Computed values

Q: What does GFN1-xTB (tight binding) give for C1 N4 Ti5 (space group I4/m, #87) (+0.8% biaxial strain in the (001) plane)?
A: The mean atomic volume is 9.4 Å³ per atom.

Task: estimate the SCAN result for As1 Ge1 Nb1 O6 (space group P312, #149) (remark: doubtful).
Answer: average electron effective mass 0.75 m₀

Q: What does LAK give for a sheet of As1 N2 Sb1 (+0.75% biaxial strain in its plane)?
A: The CBM depth below vacuum is 2.77 eV.

Q: What does PBE give for cadmium metastannate (space group R32, #155)?
A: The mean atomic volume is 13.6 Å³ per atom.